First-principles data

crystal; symmetry; theory; lattice constant a [Å]; lattice constant b [Å]; unit-cell parameter c [Å]; volumetric mass density [g/cm³]; mean nearest-neighbor separation [Å]
NbTaK2O6; Imm2, No. 44; r²SCAN; 5.675; 7.960; 5.687; 5.793; 2.095